Simulation summary

| formula | symmetry | case | functional | remark | result | measured |
|---|---|---|---|---|---|---|
| CrAs | Pnma | -2.4% biaxial strain in the (100) plane, other dimensions held | PBE | - | electronic DOS in a window of about ±0.2 eV centered on the Fermi energy 0.576 states/eV per atom; spin polarization near EF -3.82 %; maximum site-projected spin moment 2.208 μB | unstrained CrAs (MnP type, Pnma): ordered moment 1.67 μB (for Cr, double helix) |
| BiMnO3 | Pm-3m | - | r2SCAN+rVV10 | doubtful | electronic DOS in a window of about ±0.2 eV centered on the Fermi energy 0.159 states/eV per atom | - |
| Zr2NC | R-3m | on the lattice of Zr2NO | LDA | - | electronic DOS in a window of about ±0.2 eV centered on the Fermi energy 0.240 states/eV per atom; average electron speed at the Fermi level 8.466 10⁵ m/s | - |
| C54 TiSi2 | Fddd | -1% biaxial strain in the (001) plane | BLYP | - | electronic DOS in a window of about ±0.2 eV centered on the Fermi energy 0.390 states/eV per atom; E(ε) − E(0) 2.529 meV atom⁻¹; mean biaxial stress (tension positive) -2.661 GPa | - |
| alpha-SnO | P4/nmm | - | PBE+D3(BJ) | - | electronic DOS in a window of about ±0.2 eV centered on the Fermi energy 0.033 states/eV per atom; relative energy E_rel (reference: Cmce structure) -124.4 meV atom⁻¹ | - |
| C15 YIr2 | Fd-3m | -1% biaxial strain in the (001) plane | r2SCAN | - | electronic DOS in a window of about ±0.2 eV centered on the Fermi energy 0.558 states/eV per atom; E(ε) − E(0) 3.489 meV atom⁻¹; mean biaxial stress (tension positive) -3.115 GPa | - |
| LiTi3Se6 | P-3m1 | - | r2SCAN+rVV10 | - | electronic DOS in a window of about ±0.2 eV centered on the Fermi energy 0.394 states/eV per atom | - |
| FeCo2Pd5 | Pm | - | PBE | - | electronic DOS in a window of about ±0.2 eV centered on the Fermi energy 0.898 states/eV per atom; spin polarization near EF -66.68 %; maximum site-projected spin moment 3.049 μB | - |
| Si3C2Ge | I-4m2 | -1.5% biaxial strain in the (001) plane | vdW-DF-cx | - | electronic DOS in a window of about ±0.2 eV centered on the Fermi energy 0.202 states/eV per atom | - |
| Sr2HfRuO6 | C2/m | - | LDA | - | electronic DOS in a window of about ±0.2 eV centered on the Fermi energy 0.297 states/eV per atom; spin polarization near EF -86.42 %; maximum site-projected spin moment 1.240 μB | - |
| FeTaP2I2 | P-6m2 | - | LDA | - | electronic DOS in a window of about ±0.2 eV centered on the Fermi energy 0.642 states/eV per atom; spin polarization near EF -20.18 %; maximum site-projected spin moment 1.049 μB | - |
| Ni3Si | Pm-3m | +1% biaxial strain in the (001) plane | WC | doubtful | electronic DOS in a window of about ±0.2 eV centered on the Fermi energy 0.457 states/eV per atom | - |
| CuVSSe | Pmm2 | +1% biaxial strain in the (001) plane, other dimensions held | AM05 | - | electronic DOS in a window of about ±0.2 eV centered on the Fermi energy 0.445 states/eV per atom; average electron speed at the Fermi level 2.471 10⁵ m/s; spin polarization near EF 99.95 %; maximum site-projected spin moment 1.903 μB | - |
| Ni3In3Sn2 | Pm | on the lattice of Ni3Ag3Sn2 | WC | - | electronic DOS in a window of about ±0.2 eV centered on the Fermi energy 0.466 states/eV per atom | - |
| MoReSe4 | Cm | - | LDA | - | electronic DOS in a window of about ±0.2 eV centered on the Fermi energy 0.429 states/eV per atom | - |
| Ni4SiGe3 | Pm | +2% biaxial strain in the (001) plane, other dimensions held | PBE | - | electronic DOS in a window of about ±0.2 eV centered on the Fermi energy 0.305 states/eV per atom; mean biaxial stress (tension positive) 6.077 GPa | - |